DFT-r2SCAN run on O5SeW (space group No. 9) (remark: signs depend on the cell's orientation) finished: electronic contribution to the Pockels coefficient r33 = -0.02 pm/V, electronic contribution to the Pockels coefficient r53 = 1.78 pm/V, electronic contribution to the Pockels coefficient r11 = 4.54 pm/V, electronic contribution to the Pockels coefficient r13 = 0.67 pm/V, electronic contribution to the Pockels coefficient r23 = 0.10 pm/V, electronic contribution to the Pockels coefficient r31 = 1.41 pm/V
r²SCAN and r²SCAN+rVV10 run on 3R-molybdenum ditelluride (remark: signs depend on the cell's orientation) finished: electronic contribution to the Pockels coefficient r33 = 2.72 pm/V, electronic contribution to the Pockels coefficient r51 = 0.16 pm/V, electronic contribution to the Pockels coefficient r22 = -0.19 pm/V, electronic contribution to the Pockels coefficient r13 = 0.07 pm/V
DFT-r2SCAN run on chalcopyrite BeN2Sn (remark: signs depend on the cell's orientation) finished: electronic contribution to the Pockels coefficient r41 = -0.15 pm/V, electronic contribution to the Pockels coefficient r63 = -0.15 pm/V
DFT-r2SCAN run on LaAl3(BO3)4 (space group R32) (remark: signs depend on the cell's orientation) finished: electronic contribution to the Pockels coefficient r11 = -0.64 pm/V, electronic contribution to the Pockels coefficient r41 = 0.00 pm/V
r²SCAN and r²SCAN+rVV10 run on GaInTe4Zn (space group No. 82) (remark: signs depend on the cell's orientation) finished: electronic contribution to the Pockels coefficient r63 = -4.86 pm/V, electronic contribution to the Pockels coefficient r41 = -5.00 pm/V, electronic contribution to the Pockels coefficient r51 = 0.70 pm/V, electronic contribution to the Pockels coefficient r13 = 0.68 pm/V
r²SCAN and r²SCAN+rVV10 run on HgMgTe2 (space group No. 122) (remark: signs depend on the cell's orientation) finished: electronic contribution to the Pockels coefficient r63 = -5.97 pm/V, electronic contribution to the Pockels coefficient r41 = -5.87 pm/V
DFT-r2SCAN run on GeLa2O8W (space group No. 82) (remark: signs depend on the cell's orientation) finished: electronic contribution to the Pockels coefficient r63 = -0.71 pm/V, electronic contribution to the Pockels coefficient r41 = -0.74 pm/V, electronic contribution to the Pockels coefficient r13 = -0.06 pm/V, electronic contribution to the Pockels coefficient r51 = -0.06 pm/V
DFT-r2SCAN run on chalcopyrite silver aluminum selenide (remark: signs depend on the cell's orientation) finished: electronic contribution to the Pockels coefficient r41 = -1.30 pm/V, electronic contribution to the Pockels coefficient r63 = -1.23 pm/V
r²SCAN and r²SCAN+rVV10 run on P2TeSe6 (space group R3) (remark: signs depend on the cell's orientation) finished: electronic contribution to the Pockels coefficient r33 = -5.28 pm/V, electronic contribution to the Pockels coefficient r22 = 2.01 pm/V, electronic contribution to the Pockels coefficient r41 = 0.00 pm/V, electronic contribution to the Pockels coefficient r51 = -0.55 pm/V, electronic contribution to the Pockels coefficient r13 = -0.32 pm/V, electronic contribution to the Pockels coefficient r11 = -0.09 pm/V
DFT-r2SCAN run on chalcopyrite silver indium sulfide (remark: signs depend on the cell's orientation) finished: electronic contribution to the Pockels coefficient r41 = -1.26 pm/V, electronic contribution to the Pockels coefficient r63 = -1.25 pm/V
DFT-r2SCAN run on Sr2Ag2SeSF2 (space group P4mm) (remark: signs depend on the cell's orientation) finished: electronic contribution to the Pockels coefficient r33 = -0.15 pm/V, electronic contribution to the Pockels coefficient r13 = -0.19 pm/V, electronic contribution to the Pockels coefficient r51 = -0.24 pm/V
DFT-r2SCAN run on HP-bismuth oxide (space group No. 159) (remark: signs depend on the cell's orientation) finished: electronic contribution to the Pockels coefficient r33 = 1.98 pm/V, electronic contribution to the Pockels coefficient r51 = -0.32 pm/V, electronic contribution to the Pockels coefficient r13 = -0.33 pm/V, electronic contribution to the Pockels coefficient r11 = -0.52 pm/V